formula, space group, theory, ε2 at 3 eV excluding the intraband (Drude) term, ε2 at 5 eV excluding the intraband (Drude) term
Ca2Cu3AuSn4, P-4m2, r2SCAN meta-GGA, 12, 5.7
BiInS2, C2/m, r2SCAN+rVV10, 10, 10